Computed values

[DFT-r2SCAN] amorphous In-Ga-Zn oxide (In:Ga:Zn = 1:3:2), O atom (bonded to 1 Ga and 2 Zn; 2.60 Å from the defect) at interstitial H (charge -1; as H on metal; nearest metals In at 1.7 Å, Zn at 1.9 Å, Ga at 2.3 Å, Ga at 2.9 Å and In at 3.3 Å) (remark: such values missed their lab check; a learned potential made the glass; usually not the lowest form at this charge): nuclear quadrupole coupling constant C_Q of ¹⁷O = 3.91 MHz, η (EFG) = 0.89
[DFT-r2SCAN] a-InGaZnO4 obtained at a quenching rate of 3 K ps⁻¹, O atom (bonded to 2 In and 1 Ga at 1.86 to 2.17 Å), quenched, defect-free, sample ID 8 (remark: such values missed their lab check; a learned potential made the glass): nuclear quadrupole coupling constant C_Q of ¹⁷O = 5.45 MHz, η (EFG) = 0.07
[r2SCAN with semicore states] a-In–Ga–Zn–O with cation ratio In:Ga:Zn = 4:2:3, O atom (bonded to 1 In and 2 Ga at 1.82 to 2.20 Å), quenched, defect-free, sample ID 3 (remark: such values missed their lab check; a learned potential made the glass): nuclear quadrupole coupling constant C_Q of ¹⁷O = 5.09 MHz
[HSE06 on r2SCAN geometries] a-In–Ga–Zn–O with cation ratio In:Ga:Zn = 3:1:1, O atom (bonded to 2 In and 2 Zn; 2.62 Å from the defect) at interstitial H (charge +1; as a hydroxyl; nearest metals In at 2.6 Å, Zn at 2.7 Å, In at 2.7 Å, Ga at 2.7 Å and In at 2.8 Å) (remark: such values missed their lab check; a learned potential made the glass; the sign means little, as η is near 1): nuclear quadrupole coupling constant C_Q of ¹⁷O = 3.13 MHz